Simulation summary

Within r²SCAN+rVV10 shifted to the HSE06 gap, NaSrTaS4 [P21/m] is found to have a refractive index at 589 nm in a direction 33° from the a axis of 2.36, a b-axis refractive index at 589 nm of 2.38 and a n (λ = 589 nm, E at 51° to c) of 2.44. Na2SiTeO6 [R3] was studied in r²SCAN shifted to the HSE06 gap, where its n<sub>o</sub>(589 nm) equals 1.77 and its index of refraction along c at a wavelength of 589 nm equals 1.69.